DFT results

formula	system	method	result
gas-phase reaction BCl2(OPh) → BCl2 + OPh	-	PBE0-D3(BJ)	B-O distance to the leaving ligand in the reactant 1.341 Å; total Wiberg-Mayer bond order to the leaving ligand 1.16; relaxed force constant of the bond that breaks 649 N/m; Bader charge on the leaving ligand in the reactant -0.77 e; electronic dissociation energy to unrelaxed fragments 517 kJ/mol
gas-phase reaction BCl2(hfac) → BCl2 + hfac	hfac: hexafluoroacetylacetonato	PBE0-D3(BJ)	B-O distance to the leaving ligand in the reactant 1.516 Å; total Wiberg-Mayer bond order to the leaving ligand 1.42; Bader charge on the leaving ligand in the reactant -0.81 e; electronic dissociation energy to unrelaxed fragments 601 kJ/mol
the gas-phase reaction BCl2(OiPr) → BCl2 + OiPr	-	PBE0-D3(BJ)	B-O distance to the leaving ligand in the reactant 1.329 Å; total Wiberg-Mayer bond order to the leaving ligand 1.22; relaxed force constant of the bond that breaks 697 N/m; Bader charge on the leaving ligand in the reactant -0.76 e; electronic dissociation energy to unrelaxed fragments 582 kJ/mol
the gas-phase reaction BCl2(OtBu) → BCl2 + OtBu	-	PBE0-D3(BJ)	B-O distance to the leaving ligand in the reactant 1.324 Å; total Wiberg-Mayer bond order to the leaving ligand 1.24; relaxed force constant of the bond that breaks 700 N/m; Bader charge on the leaving ligand in the reactant -0.76 e; electronic dissociation energy to unrelaxed fragments 575 kJ/mol